| compound | system | method | remark | shortest O-Si distance from the solute [Å] | Bader charge on the O solute atom [e] | atomic volume of the O solute (Voronoi) [Å³] |
|---|---|---|---|---|---|---|
| interstitial O at the coincidence interface of tetragonal MoSi2(110) with O-terminated α-quartz SiO2(0001) | most energetically favourable site, 1 impurity atom per 1.59 nm², cell matching 9:7, misorientation 19°, strain on SiO₂ 4.4%/4% | r²SCAN | an idealized interface, with no sites tried inside the SiO2; the partner has distorted | 1.71 | -1.65 | 15.5 |